DFT results

F4̄3m AlSb(110)/R3m GeTe(112̄0) junction | r²SCAN+rVV10 with HSE06 band edges (remark: this method missed its lab check) | VBM of AlSb relative to GeTe -0.38 eV
P4/nmm Bi₂OS₂(001)/F4̄3m InSb(110) junction | r²SCAN+rVV10 with HSE06 band edges | VBM of Bi₂OS₂ relative to InSb -0.76 eV | CBM of Bi₂OS₂ relative to InSb -0.16 eV
P6₃/m AcBr₃(101̄0)/F4̄3m InSb(111)A junction | r²SCAN+rVV10 with HSE06 band edges | VBM of AcBr₃ relative to InSb -3.13 eV | CBM of AcBr₃ relative to InSb 1.73 eV
P3̄m1 Mg₃Sb₂(101̄1)/P3̄m1 CaMg₂Bi₂(0001) junction | r²SCAN+rVV10 with HSE06 band edges (remark: this method missed its lab check) | VBM of Mg₃Sb₂ relative to CaMg₂Bi₂ -0.47 eV | CBM of Mg₃Sb₂ relative to CaMg₂Bi₂ -0.51 eV
R3̄m Bi₂Te₂Se(0001)/Fm3̄m MgSe(100) junction | r²SCAN+rVV10 with HSE06 band edges (remark: this method missed its lab check) | VBM of Bi₂Te₂Se relative to MgSe -0.16 eV | CBM of Bi₂Te₂Se relative to MgSe -2.46 eV
Fm3̄m NdN(100)/Fm3̄m PbSe(110) junction | r²SCAN+rVV10 with HSE06 band edges (remark: 4f levels left out; this method missed its lab check) | VBM of NdN relative to PbSe -0.23 eV | CBM of NdN relative to PbSe 0.14 eV